Simulation summary

When orthorhombic O4 Pb5 (Pbcm) is calculated with r²SCAN+rVV10, the net magnetization is 0.00 μB/atom. We ran r²SCAN on Zr2WRe3 (P63/mmc) and found that its net magnetization is 0.00 μB/atom. When trigonal C1 N1 Re1 (P-3m1) is calculated with r²SCAN, the net magnetization is 0.00 μB/atom. When trigonal B4 Mg1 N4 O1 (P3m1) is calculated with r²SCAN, the net magnetization is 0.00 μB/atom. When cubic Mg1 Rb6 Si8 (Pa-3) is calculated with r²SCAN, the net magnetization is 0.00 μB/atom. When orthorhombic Ag1 O5 P1 Ru1 (P2_12_12_1) is calculated with r²SCAN+rVV10, the net magnetization is 0.00 μB/atom. We ran r²SCAN+U on triclinic In2 Ni1 O5 (P-1) (remark: the magnetic order is undecided) and found that its net magnetization is 0.12 μB/atom. We ran r²SCAN on Ti5VCrBi (R3m) and found that its net magnetization is 0.13 μB/atom. We ran r²SCAN on monoclinic Ca1 O4 Se1 (C2/c) and found that its net magnetization is 0.00 μB/atom. When triclinic Cr5 O10 V1 (P1) is calculated with r²SCAN+U (remark: the magnetic order is undecided), the net magnetization is 0.94 μB/atom. We ran r²SCAN+U on tetragonal O5 V1 Zn3 (I4_1/a) (remark: the magnetic order is undecided) and found that its net magnetization is 0.11 μB/atom. We ran r²SCAN on hexagonal Mn3 Ti1 W1 Zr1 (P6_3mc) and found that its net magnetization is 0.00 μB/atom. When rhombohedral Ca3 F2 Nb4 O12 (R-3m) is calculated with r²SCAN, the net magnetization is 0.00 μB/atom. We ran r²SCAN on orthorhombic Sc1 Si3 (Pmma) and found that its net magnetization is 0.00 μB/atom. We ran r²SCAN on monoclinic Ba3 Ca1 Ge1 N4 (Cc) and found that its net magnetization is 0.00 μB/atom. We ran r²SCAN+U on trigonal Mn1 Na1 Nb1 O3 (P3m1) and found that its net magnetization is 0.00 μB/atom. When monoclinic Ag2 Ge1 Hg2 O5 (P2_1) is calculated with r²SCAN+rVV10, the net magnetization is 0.00 μB/atom. When tetragonal As3 Cr2 Y1 (I4/mmm) is calculated with r²SCAN+rVV10 (remark: the magnetic order is undecided), the net magnetization is 1.01 μB/atom. When ScZn2Ga (P4/mmm) is calculated with r²SCAN, the net magnetization is 0.00 μB/atom. We ran r²SCAN on Lu2MoO5 (Pnma) and found that its net magnetization is 0.00 μB/atom. We ran r²SCAN on Gd2IrO5 (P4/ncc) (remark: the magnetic order is undecided) and found that its net magnetization is 0.00 μB/atom. When orthorhombic Mg3 O5 Se1 (Pnma) is calculated with r²SCAN+rVV10, the net magnetization is 0.00 μB/atom. We ran r²SCAN on tetragonal Ca1 Fe1 N2 (I-42d) and found that its net magnetization is 0.00 μB/atom. When monoclinic Al1 Cu2 Fe1 O5 (P2/c) is calculated with r²SCAN+U, the net magnetization is 0.00 μB/atom. When Co4Sn5 (C2/m) is calculated with r²SCAN (remark: the magnetic order is undecided), the net magnetization is 0.78 μB/atom. When RbTiCdAs2 (Imma) is calculated with r²SCAN (remark: the magnetic order is undecided), the net magnetization is 0.20 μB/atom. We ran r²SCAN+rVV10 on Ba2Mn2BeAs2Te2 (P-4m2) and found that its net magnetization is 0.00 μB/atom. We ran r²SCAN+rVV10 on triclinic O7 Ta2 W1 (P-1) and found that its net magnetization is 0.00 μB/atom. When trigonal C6 Si2 Ta1 Ti8 Tl1 (P-3m1) is calculated with r²SCAN, the net magnetization is 0.00 μB/atom. We ran r²SCAN+rVV10 on monoclinic Ga3 Se4 (Cc) and found that its net magnetization is 0.00 μB/atom. We ran r²SCAN on monoclinic Ag2 Bi2 Cs2 Zn1 (C2/m) and found that its net magnetization is 0.00 μB/atom. When monoclinic B1 Pd1 Zr1 (C2) is calculated with r²SCAN, the net magnetization is 0.00 μB/atom.